Simulation summary

zincblende gallium monophosphide, mercury substituting for gallium, charge 0, spin 1/2, about Cs symmetry, nucleus: P with 4 Ga at 2.35 to 2.37 Å, 3.76 Å from the atom with the most spin by HSE (remark: probably depends on the cell's size; sensitive to the k-mesh; the isotropic part lacks core polarization) → isotropic ³¹P hyperfine coupling constant 12.0 MHz, ³¹P anisotropic hyperfine coupling constant b (A∥ = a + 2b) 13.0 MHz